Computed values

With PBEsol (partly with r2SCAN force constants) + T-matrix and Boltzmann transport, we obtain for the point defect Pd_Si in 4H-silicon carbide (space group P6_3mc, hexagonal) (4H polytype, hexagonal (h) Si site, charge +2, no free-carrier scattering, averaged over directions) (remark: the same calculation in r2SCAN missed its lab check on dopants that give free carriers; the defect's scattering is probably a little low; rough, as it's largely extrapolated to long waves; from a small supercell, whose images affect the defect strongly) a κ_L at 300 K with 1 × 10²¹ defects/cm³ of 51.7 W/mK.
With PBEsol (partly with r2SCAN force constants) + T-matrix and Boltzmann transport, we obtain for Zn on Ga's site in alpha-Ga2O3 (space group R-3c) (charge +1, 2 unpaired electrons, no free-carrier scattering, 1e20 defects/cm³, averaged over directions) (remark: the same calculation in r2SCAN missed its lab check on dopants that give free carriers; leaves out scattering by the defect's spin or reorientation; the change in the bonds probably reaches beyond the atoms calculated; sensitive to a small gap between the defect's levels) a lattice thermal conductivity at 300 K with defect scattering from the mass difference only of 15.2 W/mK.
With r2SCAN + T-matrix and Boltzmann transport, we obtain for the point defect Zr_In in rhombohedral ZnInGaO4 (indium gallium zinc oxide) (space group R3m, rhombohedral) (ordered model, charge +1, no free-carrier scattering, 1e20 defects/cm³) (remark: this method missed its lab check on dopants that give free carriers; the defect's scattering is probably a little low; the change in the bonds probably reaches beyond the atoms calculated; the real, disordered material conducts heat much less well) a lattice contribution to the thermal conductivity in the c direction at 300 K of 16.6 W/mK.
With PBEsol (partly with r2SCAN force constants) + T-matrix and Boltzmann transport, we obtain for the point defect Ni_Hf in monoclinic hafnium oxide (space group P2_1/c, monoclinic) (charge -2, 2 unpaired electrons, no free-carrier scattering, averaged over directions) (remark: the same calculation in r2SCAN missed its lab check on dopants that give free carriers; the defect's scattering is probably a little low; leaves out scattering by the defect's spin or reorientation; the host's anharmonic force constants fit less well than usual) a lattice thermal conductivity (LTC) with 1 × 10^17 defects/cm^3 at T = 300 K of 13.1 W/mK, a κ_ph (T = 300 K, n_def = 1 × 10¹⁸ cm⁻³) of 13.1 W/mK, a phonon contribution to the thermal conductivity at 300 K with 1 × 10¹⁹ defects per cm³ of 12.8 W/mK, a k_ph (300 K, defect conc. 1e20 cm⁻³) of 10.7 W/mK and a κ_L at 300 K with 1 × 10²¹ defects/cm³ of 5.71 W/mK.